| Compound | Symmetry | System | Functional | Result |
|---|---|---|---|---|
| Cs2NaUCl6 | Fm-3m | - | M08-HX | theoretical widest gap near the Fermi level 4.504 eV; theoretical gap between filled and empty levels 4.504 eV; largest spin moment on one atom 2.928 μB |
| rhombohedral InGa6P7 | R3, rhombohedral | neutral antisite P on the Ga sublattice (site 1 of 2), simulation box of 28 atoms | r2SCAN+D3(BJ)-ATM | theoretical widest gap near the Fermi level 0.907 eV; theoretical gap between filled and empty levels 0.446 eV |
| tetragonal Sc2NbPt9 | P4/mmm, tetragonal | - | HSE06 | density of states within about 0.4 eV of the Fermi level 0.300 states/eV per atom |
| monoclinic Zr3TiO8 | Pm, monoclinic | - | r²SCAN | median energy of the optical transitions 7.742 eV |